Simulation summary

La4PSeS2 (I-4m2) / r²SCAN / incompressibility: 79 GPa
Ca₆SeTe₄S (C2/m) / PET-OMat-S (machine-learned potential) / incompressibility: 41 GPa
HfAuN (Pmmn) / GGA-PBEsol / incompressibility: 130 GPa
Ti₂Ni₃Si₄ (P3̄m1) / GGA-PBEsol / incompressibility: 154 GPa
URh₂B₂C (Fmmm) / PET-OMat-S (machine-learned potential) / incompressibility: 214 GPa
Pd2MgAl (P4/mmm) / GGA-PBEsol / incompressibility: 138 GPa
TiCoSi (P2₁/m) / PET-OMat-S (machine-learned potential) / incompressibility: 175 GPa
Sr6TeS4Se (C2/m) / MACE-MPA-0 (machine-learned potential) / incompressibility: 42 GPa
BaCuAsS4 (I-4) / GGA-PBEsol / incompressibility: 31 GPa
CuIrIn₄ (P4/mmm) / GGA-PBEsol / incompressibility: 92 GPa
MgLaNO (Pca2₁) / GGA-PBEsol / incompressibility: 96 GPa
CaAs2 (P21/m) / GGA-PBEsol / incompressibility: 51 GPa
Zr₂Sn (P6₃/mmc) / PET-OMat-S (machine-learned potential) / incompressibility: 101 GPa
Cu₄Si (I4/m) / r²SCAN / incompressibility: 166 GPa
HfCoNiIn (F4̄3m) / PET-OMat-S (machine-learned potential) / incompressibility: 144 GPa
NaLi₂Lu₃Rh₃Sb₃ (Imm2) / GGA-PBEsol / incompressibility: 107 GPa
Sr₆ZnBi₂ (P6̄2m) / r²SCAN / incompressibility: 25 GPa
TiRu6Si5 (Cmmm) / GGA-PBEsol / incompressibility: 272 GPa
Mo₂Ru₃Ni (P6̄m2) / GGA-PBEsol / incompressibility: 286 GPa
K₂MgSnS₄ (I4̄2m) / r²SCAN / incompressibility: 28 GPa
Sr₂MgSb₂ (Cmc2₁) / GGA-PBEsol / incompressibility: 33 GPa
MnFeGa (I4mm) / PET-OMat-S (machine-learned potential) / incompressibility: 124 GPa
Mo₅Ag₂ (I4/mmm) / HSE / incompressibility: 159 GPa
La2HfZrPt2 (Ibam) / GGA-PBEsol / incompressibility: 96 GPa